Calculated properties

With Stillinger-Weber (force field), we obtain for orthorhombic HgZn3Se2Te2 in Pmm2 (+1.5% axial strain in the [100] direction) an energy relative to the unstrained cell of 1.149 meV/atom and a uniaxial stress, positive in tension of 0.898 GPa.
With PET-OMat-S (machine-learned potential), we obtain for NiIn2SnO6 in P-6m2 (+3.6% biaxial strain in the (0001) plane, other dimensions held) an energy relative to the unstrained cell of 33.89 meV/atom and a mean in-plane stress, positive in tension of 10.47 GPa.
Calculations on orthorhombic NiPdGe2 in Pmn2_1 (-1.5% biaxial strain parallel to (001)) with SevenNet-l3i5 (machine-learned potential) yield an energy relative to the unstrained cell of 2.465 meV/atom and a mean in-plane stress, positive in tension of -1.722 GPa.
Calculations on orthorhombic Ba2SrTi3O9 in Amm2 (+0.8% biaxial strain parallel to (001)) with rigid-ion Morse (force field) (remark: doubtful) yield an energy relative to the unstrained cell of 1.721 meV/atom and a mean in-plane stress, positive in tension of 2.701 GPa.